Simulation summary

formula	space group	system	theory	remark	result
trigonal Cu₆Br₅Cl	No. 157	-	GFN1-xTB (tight binding)	-	hole mass (harmonic mean over directions) 2.372 m_e; shear modulus (Hill average) 11.75 GPa; Young's modulus (Hill average) 32.78 GPa; highest zone-centre vibration of the computed cell 240.3 cm⁻¹; energy of mixing from CuCl and CuBr in the P63mc structure -2.162 meV/atom; Poisson's ratio (Hill average) 0.395
cubic SnTiBa₂O₆	No. 225	-	DFT-PBEsol	doubtful	hole mass (harmonic mean over directions) 1.058 m_e
orthorhombic SnZn₂Mg₂SiO₈	No. 44	-	DFT-PBE	doubtful	hole mass (harmonic mean over directions) 2.181 m_e
1T-HfS₂	-	sheet, N = 5 layers	PBE+D3(BJ)	doubtful	hole mass (harmonic mean over directions) 3.798 m_e
H2CdO2	P-3m1	sheet, 4 layers	r2SCAN+D3(BJ)	doubtful	hole mass (harmonic mean over directions) 1.063 m_e
rhombohedral ZnCdGe₂O₆	No. 146	-	DFT-r2SCAN	doubtful	hole mass (harmonic mean over directions) 2.514 m_e
orthorhombic Zr₂SrCaO₆	No. 38	-	DFT-PBEsol	doubtful	hole mass (harmonic mean over directions) 1.650 m_e
cubic TaScSrBaO₆	No. 216	-	DFT (LDA)	doubtful	hole mass (harmonic mean over directions) 1.212 m_e